First-principles data

Crystal	Case	Method	Remark	Adsorption energy for molecular (undissociated) adsorption, negative if favourable [eV]
pristine Mo(110)	MoCl5 adsorbed on a full inhibitor layer of phenol (bound by phenol → C6H5O* + ½ H2; 2.6 per nm²), 1.54 nm² cell	r²SCAN+rVV10	not checked against measurements; the adsorbed precursor is ionized, so this holds only at about one per cell	-1.66
non-crystalline HfO₂ with 6.7 surface OH groups per square nanometer	(tert-butyl)(dimethylamino)dimethylsilane adsorbed, 1.19 nm² cell	rev-vdW-DF2//r²SCAN+rVV10	not checked against measurements; one patch of a glass that a learned potential made	-0.97
methylated amorphous SiO2 (a model of SiOCH), with 2.8 Si-CH3 and 1.4 OH per nm²	bis(ethylcyclopentadienyl)ruthenium adsorbed on a full inhibitor layer of tris(dimethylamino)(methyl)silane (bound by SiMe(NMe2)3 + H* → SiC5H15N2* + C2H7N; 0.7 per nm²), 1.45 nm² cell	ωB97M-V//r²SCAN+rVV10	not checked against measurements; one patch of a glass that a learned potential made; the slab may have a lower form	-0.81
pristine Ru(0001)	isopropoxodimethylaluminium adsorbed on a full inhibitor layer of aniline (bound by aniline → C6H6N* + ½ H2; 1.9 per nm²), less one molecule per cell,, 1.57 nm² cell	optB88-vdW//r²SCAN+rVV10	not checked against measurements	-2.08
bare W(110)	(cyclopentadienyl)tris(dimethylamido)hafnium adsorbed on a full inhibitor layer of 3-hexyne (bound by hexyne → C6H9* + ½ H2; 3.4 per nm²), 1.48 nm² cell	r²SCAN+rVV10	not checked against measurements	-0.83
β-Si₃N₄(0001) with mixed OH/NH termination (6.0 and 6.0 groups per nm², respectively)	bis(dimethylamino)dimethylsilane adsorbed, 1.50 nm² cell	HSE06-D3(BJ)//r²SCAN+rVV10	not checked against measurements; the slab has a lower form	-1.01
bare TiN(100) slab	bis(ethylcyclopentadienyl)ruthenium adsorbed on a full inhibitor layer of HCOOH (bound by HCOOH → CHO2* + ½ H2; 5.6 per nm²), less one molecule per cell,, 1.78 nm² cell	r²SCAN+rVV10	not checked against measurements	-0.97
non-crystalline Al₂O₃ with 7.2 surface OH groups per square nanometer	bis(ethylcyclopentadienyl)ruthenium adsorbed on a full inhibitor layer of ethanol (bound by EtOH + OH* → C2H5O* + H2O; 5.4 per nm²), less one molecule per cell,, 1.11 nm² cell	r²SCAN+rVV10	not checked against measurements; one patch of a glass that a learned potential made; the slab has a lower form	-0.86
pristine Cu(111)	tetrakis(dimethylamido)hafnium adsorbed on a full inhibitor layer of methanesulfonic acid (bound by MeSO3H → CH3SO3* + ½ H2; 5.4 per nm²), less one molecule per cell,, 1.48 nm² cell	r²SCAN+rVV10	not checked against measurements; the inhibitors move aside, over an unknown barrier; the reference layer relaxed to a lower form	-1.28